Q: What does r2SCAN+U give for Sr₃Mn₂O₆ [R3̄c]?
A: The shear modulus is 71.1 GPa, the modulus of elasticity in tension is 178 GPa, the lateral contraction ratio ν is 0.25, the crystal density is 5.33 g cm⁻³, the bulk modulus (K) is 121 GPa and the elastic anisotropy (universal index) is 0.19.

Task: estimate the r2SCAN+rVV10 result for C₈H₇NO₃S [P2₁/m].
Answer: shear modulus 4.6 GPa, modulus of elasticity in tension 12.2 GPa, lateral contraction ratio ν 0.31, crystal density 1.62 g cm⁻³, bulk modulus (K) 10.5 GPa and elastic anisotropy (universal index) 0.82

Task: estimate the r2SCAN result for BaSr₂O₃ [P3̄m1].
Answer: shear modulus 50.1 GPa, modulus of elasticity in tension 126 GPa, lateral contraction ratio ν 0.26, crystal density 5.40 g cm⁻³, bulk modulus (K) 86.4 GPa and elastic anisotropy (universal index) 0.04

Q: What does r2SCAN give for Er₂WO₆ [P2/c]?
A: The shear modulus is 85.9 GPa, the modulus of elasticity in tension is 222 GPa, the lateral contraction ratio ν is 0.29, the crystal density is 9.38 g cm⁻³, the bulk modulus (K) is 176 GPa and the elastic anisotropy (universal index) is 0.18.

Task: estimate the r2SCAN result for SrZnGa [C2/m].
Answer: shear modulus 28.2 GPa, modulus of elasticity in tension 69.6 GPa, lateral contraction ratio ν 0.23, crystal density 5.24 g cm⁻³, bulk modulus (K) 42.7 GPa and elastic anisotropy (universal index) 0.68

Task: estimate the r2SCAN result for TbPdSb₂ [P4/nmm].
Answer: shear modulus 30.7 GPa, modulus of elasticity in tension 81.1 GPa, lateral contraction ratio ν 0.32, crystal density 8.99 g cm⁻³, bulk modulus (K) 75.1 GPa and elastic anisotropy (universal index) 0.06

Q: What does r2SCAN+U give for CaCoTeO₆ [Cc]?
A: The shear modulus is 60.5 GPa, the modulus of elasticity in tension is 155 GPa, the lateral contraction ratio ν is 0.28, the crystal density is 4.87 g cm⁻³, the bulk modulus (K) is 108 GPa and the elastic anisotropy (universal index) is 0.82.

Q: What does r2SCAN give for Y₂RuPtAl₄ [Amm2]?
A: The shear modulus is 46.0 GPa, the modulus of elasticity in tension is 119 GPa, the lateral contraction ratio ν is 0.29, the crystal density is 6.33 g cm⁻³, the bulk modulus (K) is 92.1 GPa and the elastic anisotropy (universal index) is 0.93.

Q: What does r2SCAN give for Mn₂FeGeN [P4/mmm]?
A: The shear modulus is 63.9 GPa, the modulus of elasticity in tension is 162 GPa, the lateral contraction ratio ν is 0.27, the crystal density is 6.86 g cm⁻³, the bulk modulus (K) is 115 GPa and the elastic anisotropy (universal index) is 0.69.

Q: What does r2SCAN+rVV10 give for Y₄SbSe₃ [I4/mmm]?
A: The shear modulus is 40.8 GPa, the modulus of elasticity in tension is 105 GPa, the lateral contraction ratio ν is 0.28, the crystal density is 5.88 g cm⁻³, the bulk modulus (K) is 79.8 GPa and the elastic anisotropy (universal index) is 2.5.

Task: estimate the r2SCAN result for BaRhIn [P2₁/c].
Answer: shear modulus 12.4 GPa, modulus of elasticity in tension 33.1 GPa, lateral contraction ratio ν 0.33, crystal density 6.67 g cm⁻³, bulk modulus (K) 31.1 GPa and elastic anisotropy (universal index) 1.4

Q: What does r2SCAN give for Rh₂Pt₂Cu [C2/m]?
A: The shear modulus is 96.0 GPa, the modulus of elasticity in tension is 256 GPa, the lateral contraction ratio ν is 0.33, the crystal density is 15.7 g cm⁻³, the bulk modulus (K) is 253 GPa and the elastic anisotropy (universal index) is 0.39.

Task: estimate the r2SCAN+rVV10 result for BaGd₂S₄ [Pnma].
Answer: shear modulus 32.8 GPa, modulus of elasticity in tension 83.4 GPa, lateral contraction ratio ν 0.27, crystal density 5.29 g cm⁻³, bulk modulus (K) 59.9 GPa and elastic anisotropy (universal index) 0.18
When it is measured, the density is 5.19 g/cm³ (CaFe2O4 type, X-ray density).

Task: estimate the r2SCAN result for Ni₄RhCu₄ [I4/mmm].
Answer: shear modulus 71.0 GPa, modulus of elasticity in tension 189 GPa, lateral contraction ratio ν 0.33, crystal density 9.63 g cm⁻³, bulk modulus (K) 189 GPa and elastic anisotropy (universal index) 1.6

Task: estimate the r2SCAN result for Sr₂NiPt₂ [Immm].
Answer: shear modulus 35.4 GPa, modulus of elasticity in tension 92.9 GPa, lateral contraction ratio ν 0.31, crystal density 9.34 g cm⁻³, bulk modulus (K) 80.7 GPa and elastic anisotropy (universal index) 0.87

Task: estimate the r2SCAN result for SnIrTe [P2₁].
Answer: shear modulus 72.3 GPa, modulus of elasticity in tension 180 GPa, lateral contraction ratio ν 0.24, crystal density 10.7 g cm⁻³, bulk modulus (K) 115 GPa and elastic anisotropy (universal index) 0.42

Q: What does r2SCAN give for YRu₂GeP [I4mm]?
A: The shear modulus is 93.0 GPa, the modulus of elasticity in tension is 234 GPa, the lateral contraction ratio ν is 0.26, the crystal density is 7.92 g cm⁻³, the bulk modulus (K) is 160 GPa and the elastic anisotropy (universal index) is 0.18.

Q: What does r2SCAN give for TiGeO₄ [Cmmm]?
A: The shear modulus is 134 GPa, the modulus of elasticity in tension is 338 GPa, the lateral contraction ratio ν is 0.27, the crystal density is 5.17 g cm⁻³, the bulk modulus (K) is 236 GPa and the elastic anisotropy (universal index) is 1.5.

Task: estimate the r2SCAN result for Cr₃Mn₃P₂ [C2].
Answer: shear modulus 63.0 GPa, modulus of elasticity in tension 147 GPa, lateral contraction ratio ν 0.17, crystal density 5.98 g cm⁻³, bulk modulus (K) 72.1 GPa and elastic anisotropy (universal index) 0.39

Q: What does r2SCAN+rVV10 give for Y₄SnBi₃ [Pm3̄m]?
A: The shear modulus is 30.6 GPa, the modulus of elasticity in tension is 78.5 GPa, the lateral contraction ratio ν is 0.28, the crystal density is 7.42 g cm⁻³, the bulk modulus (K) is 60.2 GPa and the elastic anisotropy (universal index) is 2.1.

Task: estimate the r2SCAN+rVV10 result for C8H2CdCl2O4 [P21/c].
Answer: shear modulus 8.3 GPa, modulus of elasticity in tension 21.3 GPa, lateral contraction ratio ν 0.28, crystal density 2.67 g cm⁻³, bulk modulus (K) 14.3 GPa and elastic anisotropy (universal index) 2.6

Task: estimate the r2SCAN result for CaYAgZn [P4mm].
Answer: shear modulus 26.5 GPa, modulus of elasticity in tension 67.6 GPa, lateral contraction ratio ν 0.27, crystal density 5.24 g cm⁻³, bulk modulus (K) 49.6 GPa and elastic anisotropy (universal index) 0.12

Q: What does r2SCAN give for Y3Rh2Si2 [Pbcm]?
A: The shear modulus is 46.1 GPa, the modulus of elasticity in tension is 120 GPa, the lateral contraction ratio ν is 0.30, the crystal density is 6.18 g cm⁻³, the bulk modulus (K) is 100 GPa and the elastic anisotropy (universal index) is 0.23.

Q: What does r2SCAN give for Ni2VGe [P21/m]?
A: The shear modulus is 59.1 GPa, the modulus of elasticity in tension is 158 GPa, the lateral contraction ratio ν is 0.33, the crystal density is 8.12 g cm⁻³, the bulk modulus (K) is 149 GPa and the elastic anisotropy (universal index) is 2.4.

Q: What does r2SCAN give for La2Ru2Ir3B4 [Fmmm]?
A: The shear modulus is 101 GPa, the modulus of elasticity in tension is 261 GPa, the lateral contraction ratio ν is 0.29, the crystal density is 11.5 g cm⁻³, the bulk modulus (K) is 205 GPa and the elastic anisotropy (universal index) is 0.15.

Task: estimate the r2SCAN result for sodium octafluoroprotactinate [I4/mmm].
Answer: shear modulus 24.5 GPa, modulus of elasticity in tension 62.9 GPa, lateral contraction ratio ν 0.29, crystal density 4.72 g cm⁻³, bulk modulus (K) 48.8 GPa and elastic anisotropy (universal index) 0.86

Task: estimate the r2SCAN result for Ni₃IrPt₄ [I4/mmm].
Answer: shear modulus 108 GPa, modulus of elasticity in tension 284 GPa, lateral contraction ratio ν 0.31, crystal density 17.6 g cm⁻³, bulk modulus (K) 250 GPa and elastic anisotropy (universal index) 0.39

Task: estimate the r2SCAN result for Sc₅P₃ [P6₃/mcm].
Answer: shear modulus 72.8 GPa, modulus of elasticity in tension 177 GPa, lateral contraction ratio ν 0.22, crystal density 3.67 g cm⁻³, bulk modulus (K) 104 GPa and elastic anisotropy (universal index) 0.06

Q: What does r2SCAN give for Sc₄MgRhGa₂ [R3̄m]?
A: The shear modulus is 40.9 GPa, the modulus of elasticity in tension is 106 GPa, the lateral contraction ratio ν is 0.29, the crystal density is 4.89 g cm⁻³, the bulk modulus (K) is 84.9 GPa and the elastic anisotropy (universal index) is 0.80.

Task: estimate the r2SCAN result for YScV₂O₈ [I4̄m2].
Answer: shear modulus 54.1 GPa, modulus of elasticity in tension 145 GPa, lateral contraction ratio ν 0.34, crystal density 4.02 g cm⁻³, bulk modulus (K) 147 GPa and elastic anisotropy (universal index) 1.6

Task: estimate the r2SCAN result for La₃Ta₂N₆ [I4/mmm].
Answer: shear modulus 90.1 GPa, modulus of elasticity in tension 230 GPa, lateral contraction ratio ν 0.28, crystal density 8.57 g cm⁻³, bulk modulus (K) 171 GPa and elastic anisotropy (universal index) 0.26

Task: estimate the r2SCAN result for Ca₂(SO₄)(OH)₂ [C2/c].
Answer: shear modulus 27.5 GPa, modulus of elasticity in tension 71.5 GPa, lateral contraction ratio ν 0.30, crystal density 2.53 g cm⁻³, bulk modulus (K) 59.5 GPa and elastic anisotropy (universal index) 0.47